Crystal  Symmetry  Case  Method  Remark  Result
H-covered 4H-SiC(000-1) with bilayer steps  -  band of the umbrella of SiH3 bonded to Si (one mode per cell) at the reacting site after the step SiH2(g) + H* → SiH3* (at a surface Si atom at a step's edge; with very narrow terraces), 2.6 nm² cell  PBEsol  not checked against measurements; the product may have lower forms  per-cell infrared absorption intensity for light polarized normal to the surface 41 km/mol
gas-phase ion-pair formation e⁻ + SnH3(OSiMe3) → SnH3⁻ + OSiMe3⁺ (rearranged) + e⁻  -  -  PBE0-D3(BJ)//ωB97X-D3(BJ)  not checked against measurements  thermochemical threshold E<sub>th</sub>(0 K) 8.08 eV
alpha-Al<sub>2</sub>O<sub>3</sub>  R-3c  Fe<sub>Al</sub>, q = +2, 3 unpaired spins  PBEsol  -  shortest Fe–O distance around Fe (×3) 1.81 angstrom; spring constant along the Fe–O axis for each of the 3 nearest O atoms 10.6 eV/Å²; Fe–O distance (4th to 6th nearest O atoms) 1.92 angstrom; radial spring constant between iron and the 4th to 6th closest oxygen atoms 5.5 eV/Å²
elementary step O<sub>2</sub>* → 2O* on the Rh(211) surface  -  -  r²SCAN+rVV10//rev-vdW-DF2  the same calculation in rev-vdW-DF2 missed its lab check; it probably has a faster way to split; the slab's lower magnetic state isn't used  activation energy (E<sub>a</sub>) relative to the adsorbed reactant state 0.33 eV; transition-state energy relative to the gas-phase reactant -1.82 eV
wurtzite AlN with Ca on 16.7% of the cation sites and Zr on 16.7% of the cation sites  -  (0001) film at -3% biaxial strain, one quasi-random Al32Ca8Zr8N48 cell  r²SCAN+rVV10  -  mass density ρ 3.790 g/cm³; effective IR-active phonon frequency for E ⊥ c 563 1/cm; effective polar phonon frequency along c 509 1/cm
reaction of MoO<sub>2</sub>I<sub>2</sub> with N<sub>2</sub>H<sub>4</sub> to form MoO<sub>2</sub>(NH<sub>2</sub>NH)I and HI in the gas phase  -  -  PBE0-D3(BJ)//ωB97X-D3(BJ)  the same calculation in ωB97M-V missed its lab check on activation energies  enthalpy of the singlet transition state for step 2 of 2 relative to the separated reactants at 298 K -11.6 kJ/mol
m-ZrO<sub>2</sub>(-111) hydroxylated with 4.5 bridging OH nm⁻²  -  reaction Hf(NMe2)4 → Hf(NMe2)3* + NMe2* (Hf(NMe2)4 = tetrakis(dimethylamido)hafnium), surface cell area 1.33 nm², p = 10 Pa  transition-state theory on optB88-vdW//r²SCAN+rVV10  r2SCAN+rVV10 missed its lab check on sticking probabilities; includes a rearrangement of the surface; the product can fall back, so it assumes a further step that takes 1 s; with estimated vibrations  log10(r<sub>net</sub> / s⁻¹) per site at 150 °C, competing reactions neglected -3.3; log10(r<sub>net</sub> / s⁻¹) per site at 250 °C, competing reactions neglected -2.6; log10(r<sub>net</sub> / s⁻¹) per site at 350 °C, competing reactions neglected -2.6; log10(r<sub>net</sub> / s⁻¹) per site at 450 °C, competing reactions neglected -5.0
Ru(CH3C(O)CC(CH3)O)(acac)(CO)2 adsorbed on Ru/Si-terminated CsCl-type RuSi(110)  -  acac: acetylacetonate  rev-vdW-DF2  -  shortest Ru–Si bond length between adsorbate and surface 2.25 angstrom; shortest Ru_ads–Ru_surf distance 2.83 angstrom; shortest O–Si bond length between adsorbate and surface 1.76 angstrom; shortest C–Si bond length between adsorbate and surface 1.90 angstrom; shortest C–Ru bond length between adsorbate and surface 2.02 angstrom; shortest O–Ru bond length between adsorbate and surface 2.13 angstrom
nitrogen incorporated in place of oxygen in an amorphous Ga-Zn-O network (Ga-to-Zn ratio of 5 to 1)  -  q = 0, N bound to Ga (1.92 Å), Ga (1.94 Å) and Ga (1.96 Å)  r2SCAN  a learned potential made the glass  Bader charge of that N -1.20 e
amorphous phase of SiO<sub>2</sub>  -  reaction Si-O + HF → Si-F + H-O of one molecule with one Si-O bond, in the reactant complex for cleavage of one typical Si–O bond (length 1.63 Å, Si–O–Si angle 128°, Si center bound to 4 O, departing O to 2 Si)  r²SCAN+rVV10  a learned potential made the glass  atoms-in-molecules (AIM) charge on the Si undergoing attack 3.26 e; partial charge (Bader) on the leaving O -1.63 e; q<sub>Bader</sub>(F of the molecule) -0.79 e; atoms-in-molecules (AIM) net charge of the transferred hydrogen 0.76 e
PH<sub>3</sub> on clean Si<sub>0.5</sub>Ge<sub>0.5</sub>(100)-p(2×2) with buckled dimers  -  molecularly adsorbed at 0.82 per nm²  ωB97M-V//r²SCAN+rVV10  the same calculation in r2SCAN+rVV10 missed its lab check; one random arrangement of the alloy  adsorption energy E<sub>ads</sub> (negative = exothermic) -1.24 eV
gaseous GaC7H17O2 in the saturated vapor over solid Ga2(mmp)2(Me)4  -  hypothetical P21/c molecular crystal with 2 formula units in the primitive cell, packing taken from the In analog  rev-vdW-DF2  this method missed its lab check on differences between like compounds; melting and decomposition are ignored; this method overstates metal-organics' vapor pressures, on average over tenfold; this functional's sublimation energies depend on the pseudopotentials  vapor mole fraction y<sub>i</sub> at P<sub>sat</sub> = 1 Torr 0.012
SiO<sub>2</sub>/Si<sub>0.75</sub>Ge<sub>0.25</sub>(001) stack with the Si<sub>0.75</sub>Ge<sub>0.25</sub> coherently strained to silicon  -  model's 6 Si atoms bonded to two O and two Si in the Si0.75Ge0.25 in a stack  PBEsol on HSE06 geometries  atoms' shifts narrowly missed their lab check; one small model of the interface; the alloy is an ordered stand-in; the frozen core made Si's shifts 12% too large in test molecules  mean initial-state Si 2p core-level shift (CLS), referenced to the average BE inside the Si<sub>0.75</sub>Ge<sub>0.25</sub> 1.00 eV; lowest initial-state Si 2p BE shift with respect to the average line position in the Si<sub>0.75</sub>Ge<sub>0.25</sub> interior 0.77 eV; highest initial-state Si 2p core-level shift with respect to the mean in the Si<sub>0.75</sub>Ge<sub>0.25</sub> interior 1.17 eV
gas-phase reaction V(OEt)4 → VH(OEt)3 + MeCHO  -  -  transition-state theory on ωB97M-V//PBE0-D3(BJ)  not checked against measurements  log10 of the high-pressure-limit rate constant in s⁻¹ at 200 °C -8.6; log10 of the high-pressure-limit rate constant in s⁻¹ at 300 °C -4.8; log10 of the high-pressure-limit rate constant in s⁻¹ at 400 °C -2.0
the gas-phase dissociative electron attachment e⁻ + Sc(OMe) → Sc + OCH3⁻  -  -  r²SCAN-D4//ωB97X-D3(BJ)  not checked against measurements  thermochemical threshold E<sub>th</sub>(0 K) 3.21 eV
Ru  P6<sub>3</sub>/mmc  Ir<sub>Ru</sub>  LAK + defect scattering theory  spin-orbit coupling would change it  direction-averaged residual resistivity per atomic percent in the dilute limit 0.146 μΩ cm per at.%